Calculated properties

* Mo2SSe2Te (P3m1), P3m1 order with 23% unlike pairs: DFT-LDA (remark: doubtful: it includes the strain energy of another functional's geometry) energy relative to the P3m1 order with 31% unlike pairs -7.552 meV/atom
* La2MnAlO6 (No. 123): GGA-PBEsol density 6.868 g/cm³, mean distance to the nearest neighbour 2.049 Å, lattice constant a 3.815 Å, lattice constant c 7.569 Å, mean distance from the Mn site to its 6 nearest neighbours 1.913 Å
* In4P3Sb (R3m): r2SCAN meta-GGA (remark: without LO-TO splitting) highest zone-center phonon frequency 323 cm⁻¹
* Si2Bi2O (No. 139), P = 3 GPa: GGA-PBE density of states within about 0.2 eV of the Fermi level 0.360 states/eV per atom
* ZrTiS4 (P-3m1): PBE+D3(BJ) volume 20.0 Å³ per atom
* WMoSe4 (P-6m2), +2.25% biaxial strain in the (0001) plane: PET-OMAD-S+D3(BJ) (machine-learned potential) volume 19.4 Å³ per atom
* Hg3S2Se (Imm2): Stillinger-Weber (force field) shear modulus (Hill average) 22.23 GPa, Young's modulus (Hill average) 59.60 GPa, Poisson's ratio (Hill average) 0.341, longitudinal speed of sound in a polycrystal 3.411 km/s, transverse speed of sound in a polycrystal 1.677 km/s, elastic Debye temperature 189.1 K
* Co3NiGeSi3 (No. 146), biaxially strained by +2% in the (0001) plane: GFN1-xTB (tight binding) volume 11.9 Å³ per atom